PBEsol predicts that ZrTiO4 in P-4m2 (at 4 GPa) has a unit-cell parameter a of 3.463 Å, a lattice parameter c of 5.094 Å, a D<sub>calc</sub> of 5.522 g cm⁻³, an average nearest-neighbor distance of 1.980 Å, a minimum first-shell distance around Zr of 2.009 Å and a longest Zr bond length in the first coordination shell of 2.009 Å. In experiments on ZrTiO4 (orthorhombic, Pbcn) at ambient pressure, the density is 5.15 g/cm³ (theoretical density from unit cell).
Stillinger-Weber (force field) gives HgSTeZn in P3m1 a B<sub>0</sub> of 64 GPa.